First-principles data

Q: What does DFT-r2SCAN give for Mn2NiS4 (Fd-3m)?
A: The intraband plasma frequency is 2.51 eV, the rms Fermi velocity ⟨v_F²⟩^(1/2) is 3.50 ×10⁵ m/s, the λ × ρ0 is 30.0 ×10⁻¹⁶ Ω m² and the transport spin polarization Pt is 100 %.

Q: What does DFT-r2SCAN give for AlBCsHO9P2 (P21/c)?
A: The electron effective mass is 0.66 m_e.